{"compound": "amorphous form of InGaZnO4", "system": "In atom (bonded to 5 O; 2.12 Å from the defect) at an O vacancy holding one H (charge +1; as H on metal; the missing O was bonded to 3 In and 1 Ga; nearest metals In at 1.9 Å, In at 2.1 Å, Ga at 2.4 Å, In at 2.4 Å and Ga at 3.3 Å)", "method": "HSE06 on r²SCAN geometries", "remark": "such values missed their lab check, which had only other elements; a learned potential made the glass; includes a lasting rearrangement of the glass; the sign means little, as η is near 1", "nuclear quadrupole interaction constant C_Q(¹¹⁵In) [MHz]": 183}
{"compound": "a-InGaZnO (In:Ga:Zn = 2:1:1)", "system": "In atom (bonded to 5 O; 3.85 Å from the defect) at an O vacancy (charge 0; the missing O was bonded to 3 In and 1 Zn; nearest metals Zn at 1.7 Å, In at 2.1 Å, In at 2.1 Å, In at 2.6 Å and In at 3.5 Å)", "method": "LAK on r²SCAN geometries", "remark": "such values missed their lab check, which had only other elements; a learned potential made the glass; the sign means little, as η is near 1", "nuclear quadrupole interaction constant C_Q(¹¹⁵In) [MHz]": 168}
{"compound": "a-InGaZnO (In:Ga:Zn = 5:1:6)", "system": "In atom (bonded to 5 O; 3.72 Å from the defect) at an O vacancy holding one H (charge +1; as H on metal; the missing O was bonded to 1 In and 3 Zn; nearest metals Zn at 1.8 Å, In at 2.1 Å, Zn at 2.4 Å, Zn at 2.4 Å and In at 3.6 Å)", "method": "HSE06 on r²SCAN geometries", "remark": "such values missed their lab check, which had only other elements; a learned potential made the glass", "nuclear quadrupole interaction constant C_Q(¹¹⁵In) [MHz]": 112}
{"compound": "amorphous In-Zn mixed oxide with a molar In-to-Zn ratio of 1:3", "system": "In atom (bonded to 5 O at 2.05 to 2.18 Å), defect-free, quenched sample 3", "method": "r²SCAN", "remark": "such values missed their lab check, which had only other elements; a learned potential made the glass", "nuclear quadrupole interaction constant C_Q(¹¹⁵In) [MHz]": 119, "quadrupole asymmetry parameter η": 0.70}